Computed values

free-standing (-101) slab of monoclinic (P21/c) Hf0.5Zr0.5O2 with 8 cation layers, Hf and Zr in alternate planes, in-plane lattice relaxed, with areas as cut, bare | r2SCAN+rVV10 (remark: not checked against measurements; the k-mesh can miss a band edge) | energy from the valence band maximum to the vacuum level (average of both surfaces): 6.92 eV | χ (mean of both faces): 2.29 eV | calculated E_gap (counting any surface states): 4.63 eV
unsupported 5-cation-layer ZrO2 (010) slab cleaved from the antipolar Pbca phase, indexed on a 10.1 × 5.3 × 5.1 Å cell, bare | one-shot HSE06 on r2SCAN+rVV10 orbitals and geometries (remark: not checked against measurements; the k-mesh can miss a band edge) | energy from the valence band maximum to the vacuum level (average of both surfaces): 8.93 eV | χ (mean of both faces): 4.04 eV | calculated E_gap (counting any surface states): 4.89 eV
free-standing (101) slab of polar orthorhombic (Pca21) HfO2 with 8 cation layers, polar axis c, with 2 H2O taken up on each face and 1 × (H⁺ taken off on the positive face and H⁺ added on the negative face) per 36 Å² cell | r2SCAN+rVV10 (remark: the same calculation in HSE06 missed its lab check; sensitive to the arrangement of H; the k-mesh can miss a band edge) | IP (bulk VBM, P⁺ surface): 6.95 eV | ionization energy from the bulk VBM at the negative polar surface: 5.48 eV